Task: estimate the DFT-PBE result for orthorhombic NbTi$_{3}$Si$_{4}$ (space group No. 47).
Answer: electronic DOS in a window of about ±0.2 eV centered on the Fermi energy 0.618 states/eV per atom

Task: estimate the DFT-PBEsol result for tetragonal K$_{2}$ZrWS$_{6}$ (space group No. 123).
Answer: electronic DOS in a window of about ±0.2 eV centered on the Fermi energy 0.378 states/eV per atom

Q: What does LDA (VWN) give for tetragonal AgInSe$_{2}$ (space group No. 140)?
A: The electronic DOS in a window of about ±0.2 eV centered on the Fermi energy is 0.036 states/eV per atom.

Q: What does DFT-PBEsol give for Ti2SiGe (space group Pmmm)?
A: The electronic DOS in a window of about ±0.2 eV centered on the Fermi energy is 0.578 states/eV per atom.

Q: What does DFT-PBE give for SiC (space group Pmm2)?
A: The electronic DOS in a window of about ±0.2 eV centered on the Fermi energy is 0.152 states/eV per atom.

Task: estimate the LDA (VWN) result for cubic CuO (space group No. 225).
Answer: electronic DOS in a window of about ±0.2 eV centered on the Fermi energy 0.749 states/eV per atom and average v$_{F}$ 4.609 10⁵ m/s

Q: What does DFT-PBE give for monoclinic InGaNAs (space group No. 6) (uniaxial [010] strain of -1%)?
A: The electronic DOS in a window of about ±0.2 eV centered on the Fermi energy is 0.115 states/eV per atom.

Task: estimate the LAK result for rhombohedral PtAl$_{3}$ (space group No. 166) (same cell size and shape as NiAl$_{3}$).
Answer: electronic DOS in a window of about ±0.2 eV centered on the Fermi energy 0.278 states/eV per atom and average v$_{F}$ 8.090 10⁵ m/s

Q: What does DFT-PBEsol give for tetragonal GeOSe (space group No. 129) (same cell size and shape as ZrOSe)?
A: The electronic DOS in a window of about ±0.2 eV centered on the Fermi energy is 0.455 states/eV per atom, the single-crystal elastic constant C11 is 72.04 GPa, the single-crystal elastic constant C12 is 80.59 GPa, the single-crystal elastic constant C13 is 120.0 GPa, the single-crystal elastic constant C33 is 79.83 GPa and the single-crystal elastic constant C44 is -53.84 GPa.

Q: What does DFT-PBE give for PdAuAgBi (space group R-3m)?
A: The electronic DOS in a window of about ±0.2 eV centered on the Fermi energy is 0.316 states/eV per atom.

Task: estimate the DFT-PBE result for LaPt5 (space group P6/mmm) (+5.4% shear strain between [1-100] and [11-20]) (remark: doubtful).
Answer: electronic DOS in a window of about ±0.2 eV centered on the Fermi energy 0.743 states/eV per atom

Task: estimate the PBEsol+U result for a sheet of CuSn3O4.
Answer: electronic DOS in a window of about ±0.2 eV centered on the Fermi energy 0.159 states/eV per atom